Simulation summary

| Compound | Space group | Functional | Largest site-resolved magnetic moment [μB] | Saturation magnetic polarisation J_s [T] | Energy of the lowest non-ferromagnetic order relative to the ferromagnetic state [meV per magnetic atom] |
|---|---|---|---|---|---|
| Rb2MnGaO4 | I-4 | PBE | 2.98 | 0.00 | -9.6 |